Within DFT (r2SCAN), the gold interstitial (Au(i)) in zeta-niobia is found to have a Bader charge on Au for defect charge state q = +5 of 1.73 e, a Bader charge on Au for defect charge state q = +3 of 1.21 e and a Bader charge on Au for defect charge state q = +1 of 0.55 e.